r²SCAN + T-matrix and Boltzmann transport run on 4H-SiC (space group P63mc), La on Si's site, 4H polytype, quasi-cubic (k) Si site, charge -1, no free-carrier scattering, 1e20 defects/cm³, averaged over directions (remark: this method missed its lab check on dopants that give free carriers; the defect's scattering is probably a little low) finished: reduction of the lattice thermal conductivity at 300 K = 70 %, added thermal resistivity at 300 K = 5.4 m K/kW
HSE06 (partly with r²SCAN force constants) + T-matrix and Boltzmann transport run on bixbyite indium oxide, Fe substitutional on In, In site symmetry S6, defect charge 0, 5 unpaired e⁻, N_def = 1e20 cm^-3 (remark: the same calculation in r2SCAN missed its lab check; leaves out scattering by the defect's spin or reorientation) finished: reduction of the lattice thermal conductivity at 300 K = 2.6 %, added thermal resistivity at 300 K = 2.1 m K/kW
PBEsol (partly with r²SCAN force constants) + T-matrix and Boltzmann transport run on cubic diamond (carbon), interstitial Si, 1×10^20 uncharged defects per cm³, each with 2 unpaired electrons (remark: the same calculation in r2SCAN missed its lab check; leaves out scattering by the defect's spin or reorientation; from a small supercell, whose images affect the defect strongly) finished: reduction of the lattice thermal conductivity at 300 K = 75 %, added thermal resistivity at 300 K = 1.3 m K/kW
PBEsol (partly with r²SCAN force constants) + T-matrix and Boltzmann transport run on alpha-alumina, Be substitutional on Al, off-centre Be configuration, q = +3, n_def = 1 × 10^20 cm^-3, phonon–electron scattering omitted, directional avg. (remark: the same calculation in r2SCAN missed its lab check on dopants that give free carriers; the defect's scattering is probably a little low) finished: reduction of the lattice thermal conductivity at 300 K = 27 %, added thermal resistivity at 300 K = 9.9 m K/kW
HSE06 (partly with r²SCAN force constants) + T-matrix and Boltzmann transport run on rhombohedral ZnInGaO4 (indium gallium zinc oxide) (space group R3m, No. 160), P substitutional on In, ordered structure, charge state +2, phonon-carrier scattering neglected, defect concentration 1×10²⁰ cm⁻³, directionally averaged (remark: the same calculation in r2SCAN missed its lab check on dopants that give free carriers; the defect's scattering is probably a little low; the real, disordered material conducts heat much less well; probably a little high, from the phonon mesh) finished: reduction of the lattice thermal conductivity at 300 K = 22 %, added thermal resistivity at 300 K = 11 m K/kW
PBEsol (partly with r²SCAN force constants) + T-matrix and Boltzmann transport run on zinc-blende gallium arsenide, interstitial Al, charge state +1, free-carrier scattering neglected, defect concentration 1 × 10²⁰ cm⁻³ (remark: the same calculation in r2SCAN missed its lab check on dopants that give free carriers; the defect's scattering is probably a little low) finished: reduction of the lattice thermal conductivity at 300 K = 42 %, added thermal resistivity at 300 K = 20 m K/kW
PBEsol (partly with r²SCAN force constants) + T-matrix and Boltzmann transport run on wurtzite beryllium oxide (space group P63mc, No. 186), interstitial H, q = +1, defect density 1×10²⁰ cm⁻³, without phonon-carrier scattering, orientational average (remark: the same calculation in r2SCAN missed its lab check on dopants that give free carriers; the defect's scattering is probably a little low; rough, as an atom is too loosely held to be harmonic) finished: reduction of the lattice thermal conductivity at 300 K = 53 %, added thermal resistivity at 300 K = 3.0 m K/kW
PBEsol (partly with r²SCAN force constants) + T-matrix and Boltzmann transport run on c-silicon, interstitial H, charge state +1, free-carrier scattering neglected, defect concentration 1 × 10²⁰ cm⁻³ (remark: the same calculation in r2SCAN missed its lab check on dopants that give free carriers; rough, as an atom is too loosely held to be harmonic; rough, as it relaxed to another structure than r2SCAN's; that move may be an artifact of one k-point; rough, as its distortion may be an artifact of one k-point) finished: reduction of the lattice thermal conductivity at 300 K = 30 %, added thermal resistivity at 300 K = 3.2 m K/kW
PBEsol (partly with r²SCAN force constants) + T-matrix and Boltzmann transport run on c-boron nitride, interstitial P, charge state +1, free-carrier scattering neglected, defect concentration 1 × 10²⁰ cm⁻³ (remark: the same calculation in r2SCAN missed its lab check on dopants that give free carriers; the defect's scattering is probably a little low) finished: reduction of the lattice thermal conductivity at 300 K = 72 %, added thermal resistivity at 300 K = 2.9 m K/kW
r²SCAN + T-matrix and Boltzmann transport run on corundum-type gallium oxide, In substitutional on Ga, defect charge q = 0, n_def = 1 × 10^20 cm^-3, orientation-averaged (remark: this method missed its lab check) finished: reduction of the lattice thermal conductivity at 300 K = 5.3 %, added thermal resistivity at 300 K = 3.4 m K/kW
PBEsol (partly with r²SCAN force constants) + T-matrix and Boltzmann transport run on hexagonal gallium nitride, Mn substitutional on Ga, neutral charge state, spin moment 4 μ_B, defect density 1×10²⁰ cm⁻³, orientationally averaged (remark: the same calculation in r2SCAN missed its lab check; leaves out scattering by the defect's spin or reorientation; from a small supercell, whose images affect the defect strongly; sensitive to a small gap between the defect's levels) finished: reduction of the lattice thermal conductivity at 300 K = 41 %, added thermal resistivity at 300 K = 3.1 m K/kW
PBEsol (partly with r²SCAN force constants) + T-matrix and Boltzmann transport run on B4 zinc oxide, interstitial Li, q = +1, defect density 1×10²⁰ cm⁻³, without phonon-carrier scattering, orientational average (remark: the same calculation in r2SCAN missed its lab check on dopants that give free carriers; the defect's scattering is probably a little low) finished: reduction of the lattice thermal conductivity at 300 K = 22 %, added thermal resistivity at 300 K = 6.1 m K/kW
r²SCAN + T-matrix and Boltzmann transport run on wurtzite aluminum nitride (space group P63mc, No. 186), H substitutional on N, q = +2, defect density 1×10²⁰ cm⁻³, without phonon-carrier scattering, orientational average (remark: this method missed its lab check on dopants that give free carriers; the defect's scattering is probably a little low) finished: reduction of the lattice thermal conductivity at 300 K = 52 %, added thermal resistivity at 300 K = 3.2 m K/kW
r²SCAN + T-matrix and Boltzmann transport run on zinc-blende aluminum phosphide, Ge substitutional on Al, charge state +1, free-carrier scattering neglected, defect concentration 1 × 10²⁰ cm⁻³ (remark: this method missed its lab check on dopants that give free carriers; the defect's scattering is probably a little low) finished: reduction of the lattice thermal conductivity at 300 K = 39 %, added thermal resistivity at 300 K = 6.1 m K/kW
HSE06 (partly with r²SCAN force constants) + T-matrix and Boltzmann transport run on zinc-blende indium phosphide (space group F-43m, No. 216), Ge substitutional on P, charge state -1, free-carrier scattering neglected, defect concentration 1 × 10²⁰ cm⁻³ (remark: the same calculation in r2SCAN missed its lab check on dopants that give free carriers; the defect's scattering is probably a little low) finished: reduction of the lattice thermal conductivity at 300 K = 42 %, added thermal resistivity at 300 K = 10 m K/kW
r²SCAN + T-matrix and Boltzmann transport run on zinc-blende GeSi, interstitial Na, modeled as ordered, q = +1 defects at 1E20/cm³, no phonon scattering by electrons or holes (remark: this method missed its lab check on dopants that give free carriers; the real, disordered material conducts heat much less well) finished: reduction of the lattice thermal conductivity at 300 K = 33 %, added thermal resistivity at 300 K = 3.8 m K/kW
PBEsol (partly with r²SCAN force constants) + T-matrix and Boltzmann transport run on MgO (space group Fm-3m), Sc on Mg's site, charge +1, no free-carrier scattering, 1e20 defects/cm³ (remark: the same calculation in r2SCAN missed its lab check on dopants that give free carriers; the defect's scattering is probably a little low) finished: reduction of the lattice thermal conductivity at 300 K = 11 %, added thermal resistivity at 300 K = 2.2 m K/kW
r²SCAN + T-matrix and Boltzmann transport run on zinc-blende boron phosphide (space group F-43m, No. 216), O substitutional on P, charge state +1, free-carrier scattering neglected, defect concentration 1 × 10²⁰ cm⁻³ (remark: this method missed its lab check on dopants that give free carriers) finished: reduction of the lattice thermal conductivity at 300 K = 55 %, added thermal resistivity at 300 K = 2.6 m K/kW
r²SCAN + T-matrix and Boltzmann transport run on zinc-blende AlAs (space group F-43m), C on Al's site, charge -1, no free-carrier scattering, 1e20 defects/cm³ (remark: this method missed its lab check on dopants that give free carriers; the defect's scattering is probably a little low) finished: reduction of the lattice thermal conductivity at 300 K = 59 %, added thermal resistivity at 300 K = 15 m K/kW
HSE06 (partly with r²SCAN force constants) + T-matrix and Boltzmann transport run on beta-silicon nitride, S substitutional on N, +1 charged defects on the threefold-axis N site (2c), 1×10^20 per cm³, phonon scattering by free carriers not included, mean over crystal directions (remark: the same calculation in r2SCAN missed its lab check on dopants that give free carriers; the defect's scattering is probably a little low; this method makes the pure crystal's conductivity far too high; a defect's relative effect may be much too large) finished: reduction of the lattice thermal conductivity at 300 K = 40 %
PBEsol (partly with r²SCAN force constants) + T-matrix and Boltzmann transport run on diamond-cubic Ge (space group Fd-3m), Mo on Ge's site, neutral, 2 unpaired electrons, 1e20 defects/cm³ (remark: the same calculation in r2SCAN missed its lab check; leaves out scattering by the defect's spin or reorientation; from a small supercell, whose images affect the defect strongly; the host's gap nearly or wholly closes in this functional) finished: reduction of the lattice thermal conductivity at 300 K = 37 %, added thermal resistivity at 300 K = 12 m K/kW
HSE06 (partly with r²SCAN force constants) + T-matrix and Boltzmann transport run on monoclinic hafnium oxide (space group P21/c, No. 14), interstitial H, q = -1, defect density 1×10²⁰ cm⁻³, without phonon-carrier scattering, orientational average (remark: the same calculation in r2SCAN missed its lab check on dopants that give free carriers; the defect's scattering is probably a little low; the host's anharmonic force constants fit less well than usual) finished: reduction of the lattice thermal conductivity at 300 K = 13 %, added thermal resistivity at 300 K = 12 m K/kW
r²SCAN + T-matrix and Boltzmann transport run on zinc-blende indium arsenide (space group F-43m, No. 216), interstitial F, charge state -1, free-carrier scattering neglected, defect concentration 1 × 10²⁰ cm⁻³ (remark: this method missed its lab check on dopants that give free carriers; the defect's scattering is probably a little low; the host's gap nearly or wholly closes in this functional) finished: reduction of the lattice thermal conductivity at 300 K = 31 %, added thermal resistivity at 300 K = 18 m K/kW